Relaxed structures from a DFT study of the step H* + H* → H2(g) (at the two atoms of one dimer (Si-H and Si-H)) on otherwise clean Si0.75Ge0.25(001)-2×1

They can include metastable forms, forms that only their symmetry keeps from distorting, and reference structures, such as a clean host or a free molecule. Many lattices were held, and may come from another functional. Learned potentials proposed many of the starting structures, and made any amorphous part.

A slab (27 Ge, 34 H and 85 Si atoms), relaxed in r2SCAN+rVV10 with the first 64 atoms held:
146
Lattice="15.5313 0 0 0 15.5313 0 0 0 21" pbc="T T F"
H 13.59 0.77 4.75
H 13.59 3.112 4.75
H 9.707 4.653 4.75
H 13.59 4.653 4.75
H 9.707 6.995 4.75
H 13.59 6.995 4.75
H 1.941 8.536 4.75
H 1.941 10.878 4.75
H 1.941 0.808 4.782
H 5.824 0.808 4.782
H 9.707 0.808 4.782
H 1.941 3.074 4.782
H 5.824 3.074 4.782
H 9.707 3.074 4.782
H 1.941 4.691 4.782
H 5.824 4.691 4.782
H 1.941 6.957 4.782
H 5.824 6.957 4.782
H 5.824 8.574 4.782
H 9.707 8.574 4.782
H 13.59 8.574 4.782
H 5.824 10.84 4.782
H 9.707 10.84 4.782
H 13.59 10.84 4.782
H 1.941 12.457 4.782
H 5.824 12.457 4.782
H 9.707 12.457 4.782
H 13.59 12.457 4.782
H 1.941 14.723 4.782
H 5.824 14.723 4.782
H 9.707 14.723 4.782
H 13.59 14.723 4.782
Si 1.941 1.941 5.75
Si 5.824 1.941 5.75
Si 9.707 1.941 5.75
Ge 13.59 1.941 5.75
Si 1.941 5.824 5.75
Si 5.824 5.824 5.75
Ge 9.707 5.824 5.75
Ge 13.59 5.824 5.75
Ge 1.941 9.707 5.75
Si 5.824 9.707 5.75
Si 9.707 9.707 5.75
Si 13.59 9.707 5.75
Si 1.941 13.59 5.75
Si 5.824 13.59 5.75
Si 9.707 13.59 5.75
Si 13.59 13.59 5.75
Si 0 1.941 7.123
Ge 3.883 1.941 7.123
Si 7.766 1.941 7.123
Si 11.649 1.941 7.123
Ge 0 5.824 7.123
Si 3.883 5.824 7.123
Si 7.766 5.824 7.123
Si 11.649 5.824 7.123
Si 0 9.707 7.123
Si 3.883 9.707 7.123
Si 7.766 9.707 7.123
Si 11.649 9.707 7.123
Ge 0 13.59 7.123
Ge 3.883 13.59 7.123
Si 7.766 13.59 7.123
Si 11.649 13.59 7.123
Si 7.755 0.002 8.484
Ge 11.705 0 8.519
Si 15.515 0.029 8.503
Si 3.882 3.91 8.496
Si 7.682 3.887 8.46
Si 11.679 3.881 8.459
Si 15.481 3.851 8.497
Si 0.028 7.796 8.488
Si 3.932 7.769 8.47
Ge 7.736 7.762 8.515
Ge 11.692 7.766 8.502
Si 3.88 11.624 8.489
Si 7.739 11.645 8.464
Si 11.645 11.648 8.461
Si 15.507 11.622 8.486
Ge 3.948 15.528 8.566
Si 9.69 11.632 9.749
Si 1.93 0.01 9.794
Si 1.907 3.878 9.763
Ge 9.674 3.876 9.764
Si 1.986 7.775 9.757
Si 9.728 7.759 9.817
Si 1.921 11.649 9.766
Si 9.699 15.527 9.793
Si 13.561 3.84 9.913
Si 5.786 3.895 9.909
Si 5.8 7.766 9.943
Ge 5.808 11.667 9.948
Ge 13.568 11.656 9.94
Si 13.646 0.011 9.974
Ge 13.663 7.793 9.977
Si 5.901 15.511 9.979
Si 1.93 1.946 11.097
Si 9.69 1.918 11.135
Si 1.928 5.826 11.072
Si 9.69 5.831 11.122
Si 1.941 9.711 11.092
Si 9.693 9.708 11.091
Si 1.942 13.597 11.091
Si 9.686 13.569 11.068
Si 13.54 1.942 11.35
Ge 5.786 1.958 11.364
Ge 5.8 5.822 11.38
Ge 13.616 5.771 11.385
Ge 5.842 9.682 11.42
Si 13.611 9.734 11.414
Si 5.843 13.613 11.4
Si 13.639 13.617 11.362
Si 11.529 1.849 12.631
Si 3.723 1.853 12.641
Si 0.152 5.711 12.649
Si 11.534 5.844 12.617
Si 3.722 5.924 12.628
Si 3.745 9.562 12.641
Si 11.547 9.665 12.595
Si 0.123 9.83 12.638
Si 0.118 13.474 12.624
Si 7.895 13.485 12.622
Si 3.779 13.73 12.604
Ge 11.569 13.705 12.635
Ge 0.051 2.043 12.66
Ge 7.841 2.06 12.739
Ge 7.897 5.795 12.707
Si 7.942 9.775 12.653
Si 2.856 3.891 13.367
Si 10.627 3.853 13.422
Si 0.988 7.775 13.362
Ge 2.905 11.656 13.425
Si 10.608 11.656 13.383
Si 0.981 15.503 13.392
Si 8.776 15.517 13.378
Si 10.887 7.766 13.838
Si 8.489 7.824 13.853
Si 11 0.035 14.096
Si 0.652 3.911 14.129
Si 3.201 7.747 14.068
Si 8.393 11.649 14.053
Si 0.597 11.657 14.103
Ge 3.279 0.004 14.219
Ge 8.376 3.921 14.348
H 11.481 7.78 15.205
H 8.013 7.843 15.267

A slab (27 Ge, 34 H and 85 Si atoms), relaxed in rev-vdW-DF2 with the first 64 atoms held:
146
Lattice="15.5313 0 0 0 15.5313 0 0 0 21" pbc="T T F"
H 13.59 0.77 4.75
H 13.59 3.112 4.75
H 9.707 4.653 4.75
H 13.59 4.653 4.75
H 9.707 6.995 4.75
H 13.59 6.995 4.75
H 1.941 8.536 4.75
H 1.941 10.878 4.75
H 1.941 0.808 4.782
H 5.824 0.808 4.782
H 9.707 0.808 4.782
H 1.941 3.074 4.782
H 5.824 3.074 4.782
H 9.707 3.074 4.782
H 1.941 4.691 4.782
H 5.824 4.691 4.782
H 1.941 6.957 4.782
H 5.824 6.957 4.782
H 5.824 8.574 4.782
H 9.707 8.574 4.782
H 13.59 8.574 4.782
H 5.824 10.84 4.782
H 9.707 10.84 4.782
H 13.59 10.84 4.782
H 1.941 12.457 4.782
H 5.824 12.457 4.782
H 9.707 12.457 4.782
H 13.59 12.457 4.782
H 1.941 14.723 4.782
H 5.824 14.723 4.782
H 9.707 14.723 4.782
H 13.59 14.723 4.782
Si 1.941 1.941 5.75
Si 5.824 1.941 5.75
Si 9.707 1.941 5.75
Ge 13.59 1.941 5.75
Si 1.941 5.824 5.75
Si 5.824 5.824 5.75
Ge 9.707 5.824 5.75
Ge 13.59 5.824 5.75
Ge 1.941 9.707 5.75
Si 5.824 9.707 5.75
Si 9.707 9.707 5.75
Si 13.59 9.707 5.75
Si 1.941 13.59 5.75
Si 5.824 13.59 5.75
Si 9.707 13.59 5.75
Si 13.59 13.59 5.75
Si 0 1.941 7.123
Ge 3.883 1.941 7.123
Si 7.766 1.941 7.123
Si 11.649 1.941 7.123
Ge 0 5.824 7.123
Si 3.883 5.824 7.123
Si 7.766 5.824 7.123
Si 11.649 5.824 7.123
Si 0 9.707 7.123
Si 3.883 9.707 7.123
Si 7.766 9.707 7.123
Si 11.649 9.707 7.123
Ge 0 13.59 7.123
Ge 3.883 13.59 7.123
Si 7.766 13.59 7.123
Si 11.649 13.59 7.123
Si 7.756 0.001 8.497
Ge 11.701 0 8.55
Si 15.513 0.036 8.52
Si 15.484 3.844 8.519
Si 3.876 3.916 8.513
Si 7.678 3.887 8.472
Si 11.681 3.88 8.468
Si 0.04 7.803 8.505
Si 3.93 7.77 8.486
Ge 7.738 7.761 8.542
Ge 11.691 7.766 8.529
Si 3.879 11.617 8.505
Si 7.746 11.645 8.477
Si 11.642 11.647 8.469
Si 15.518 11.616 8.505
Ge 3.948 15.527 8.606
Si 1.914 0.011 9.84
Si 1.908 3.875 9.804
Ge 9.675 3.872 9.802
Si 1.99 7.778 9.798
Si 1.929 11.646 9.804
Si 9.695 11.628 9.779
Si 9.685 15.521 9.84
Si 13.559 3.834 9.933
Si 5.783 3.9 9.926
Si 9.728 7.757 9.873
Si 13.656 0.016 10.01
Si 5.791 7.768 9.974
Ge 13.678 7.802 10.016
Ge 5.813 11.67 9.979
Ge 13.569 11.657 9.966
Si 5.919 15.506 10.016
Si 1.924 5.826 11.123
Si 9.698 9.714 11.146
Si 1.942 13.594 11.141
Si 9.681 13.557 11.118
Si 1.921 1.945 11.156
Si 9.68 1.909 11.199
Si 9.695 5.827 11.189
Si 1.946 9.714 11.152
Si 13.529 1.947 11.387
Ge 5.778 1.964 11.404
Ge 5.798 5.821 11.428
Ge 13.624 5.762 11.431
Si 13.652 13.622 11.4
Ge 5.849 9.678 11.479
Si 13.617 9.744 11.47
Si 5.852 13.616 11.45
Si 3.716 1.847 12.708
Si 11.528 1.846 12.689
Ge 0.032 2.067 12.739
Si 0.158 5.702 12.723
Si 11.543 5.843 12.69
Si 3.715 5.932 12.696
Si 3.747 9.54 12.72
Si 11.556 9.671 12.658
Si 0.123 9.847 12.709
Si 7.955 9.794 12.729
Si 0.119 13.465 12.686
Si 7.897 13.47 12.689
Si 3.786 13.746 12.655
Ge 11.58 13.725 12.699
Ge 7.827 2.079 12.835
Ge 7.899 5.785 12.801
Si 2.842 3.893 13.436
Si 0.991 7.781 13.431
Si 8.786 15.513 13.444
Si 10.63 3.852 13.515
Ge 2.901 11.656 13.503
Si 10.601 11.664 13.46
Si 0.98 15.506 13.465
Si 8.499 7.841 13.938
Si 10.904 7.773 13.917
Si 11.023 0.049 14.215
Si 3.215 7.739 14.192
Si 0.56 11.665 14.225
Si 8.37 11.655 14.185
Ge 3.306 0.001 14.345
Si 0.634 3.928 14.266
Ge 8.367 3.926 14.52
H 11.518 7.792 15.289
H 8.022 7.87 15.366

A slab (27 Ge, 34 H and 85 Si atoms), relaxed in PBEsol with the first 64 atoms held:
146
Lattice="15.5313 0 0 0 15.5313 0 0 0 21" pbc="T T F"
H 13.59 0.77 4.75
H 13.59 3.112 4.75
H 9.707 4.653 4.75
H 13.59 4.653 4.75
H 9.707 6.995 4.75
H 13.59 6.995 4.75
H 1.941 8.536 4.75
H 1.941 10.878 4.75
H 1.941 0.808 4.782
H 5.824 0.808 4.782
H 9.707 0.808 4.782
H 1.941 3.074 4.782
H 5.824 3.074 4.782
H 9.707 3.074 4.782
H 1.941 4.691 4.782
H 5.824 4.691 4.782
H 1.941 6.957 4.782
H 5.824 6.957 4.782
H 5.824 8.574 4.782
H 9.707 8.574 4.782
H 13.59 8.574 4.782
H 5.824 10.84 4.782
H 9.707 10.84 4.782
H 13.59 10.84 4.782
H 1.941 12.457 4.782
H 5.824 12.457 4.782
H 9.707 12.457 4.782
H 13.59 12.457 4.782
H 1.941 14.723 4.782
H 5.824 14.723 4.782
H 9.707 14.723 4.782
H 13.59 14.723 4.782
Si 1.941 1.941 5.75
Si 5.824 1.941 5.75
Si 9.707 1.941 5.75
Ge 13.59 1.941 5.75
Si 1.941 5.824 5.75
Si 5.824 5.824 5.75
Ge 9.707 5.824 5.75
Ge 13.59 5.824 5.75
Ge 1.941 9.707 5.75
Si 5.824 9.707 5.75
Si 9.707 9.707 5.75
Si 13.59 9.707 5.75
Si 1.941 13.59 5.75
Si 5.824 13.59 5.75
Si 9.707 13.59 5.75
Si 13.59 13.59 5.75
Si 0 1.941 7.123
Ge 3.883 1.941 7.123
Si 7.766 1.941 7.123
Si 11.649 1.941 7.123
Ge 0 5.824 7.123
Si 3.883 5.824 7.123
Si 7.766 5.824 7.123
Si 11.649 5.824 7.123
Si 0 9.707 7.123
Si 3.883 9.707 7.123
Si 7.766 9.707 7.123
Si 11.649 9.707 7.123
Ge 0 13.59 7.123
Ge 3.883 13.59 7.123
Si 7.766 13.59 7.123
Si 11.649 13.59 7.123
Si 7.757 0.001 8.483
Ge 11.707 0.001 8.529
Si 15.515 0.032 8.503
Si 15.479 3.848 8.501
Si 3.878 3.913 8.497
Si 7.675 3.887 8.46
Si 11.678 3.88 8.457
Si 0.035 7.799 8.49
Si 3.936 7.769 8.471
Ge 7.737 7.761 8.522
Ge 11.698 7.766 8.511
Si 3.88 11.621 8.489
Si 7.738 11.645 8.465
Si 11.644 11.647 8.458
Si 15.507 11.62 8.489
Ge 3.951 15.528 8.579
Si 1.923 0.014 9.803
Si 1.906 3.878 9.771
Ge 9.671 3.872 9.769
Si 1.991 7.778 9.765
Si 9.729 7.756 9.831
Si 9.691 11.63 9.75
Si 1.923 11.65 9.77
Si 9.695 15.524 9.804
Si 13.558 3.838 9.912
Si 5.781 3.899 9.907
Si 5.799 7.767 9.949
Ge 13.565 11.658 9.941
Si 13.655 0.015 9.979
Ge 13.676 7.797 9.988
Ge 5.807 11.669 9.952
Si 5.913 15.509 9.985
Si 1.922 1.949 11.11
Si 1.925 5.828 11.081
Si 9.693 5.826 11.138
Si 1.942 9.715 11.104
Si 9.698 9.711 11.101
Si 1.94 13.597 11.097
Si 9.685 13.562 11.077
Si 9.682 1.912 11.153
Si 13.536 1.945 11.351
Ge 5.781 1.961 11.363
Ge 5.801 5.822 11.387
Ge 13.624 5.765 11.39
Ge 5.846 9.682 11.431
Si 13.617 9.741 11.421
Si 5.845 13.614 11.404
Si 13.646 13.619 11.361
Si 3.72 1.84 12.647
Si 11.529 1.835 12.634
Si 11.541 5.843 12.626
Si 3.72 5.942 12.634
Si 11.555 9.665 12.599
Si 0.124 9.85 12.649
Si 0.119 13.457 12.63
Si 7.893 13.467 12.625
Ge 11.576 13.728 12.639
Si 3.78 13.753 12.604
Ge 0.042 2.063 12.675
Si 0.157 5.692 12.664
Ge 7.9 5.782 12.73
Si 3.745 9.54 12.652
Si 7.949 9.796 12.667
Ge 7.829 2.079 12.762
Si 2.837 3.893 13.329
Si 1.003 7.777 13.324
Si 10.588 11.667 13.342
Si 8.791 15.519 13.333
Si 10.604 3.846 13.397
Ge 2.896 11.658 13.403
Si 1.001 15.504 13.353
Si 10.885 7.768 13.838
Si 8.494 7.833 13.853
Si 10.998 0.042 14.129
Si 3.2 7.744 14.108
Si 0.594 11.662 14.14
Si 8.389 11.656 14.096
Si 0.655 3.915 14.176
Ge 3.279 0.005 14.254
Ge 8.378 3.923 14.4
H 11.484 7.786 15.218
H 8.034 7.857 15.288
